DFT results

[r²SCAN] AlCu3 in Pmmn, freestanding 0.45 nm thick membrane with (001) surface orientation, made, 4 atomic planes, both surfaces mixed Al-Cu, terminating cut 0.77 Å above the next Cu plane, b longer than a, at 300 K, conduction along [100] (remark: not checked against measurements): ballistic conductance per unit width at E − E_F = -0.2 eV = 6.30 G₀/nm, ballistic conductance per unit width at E − E_F = -0.1 eV = 6.72 G₀/nm, ballistic conductance per unit width at E − E_F = +0.1 eV = 7.03 G₀/nm, ballistic conductance per unit width at E − E_F = +0.2 eV = 7.02 G₀/nm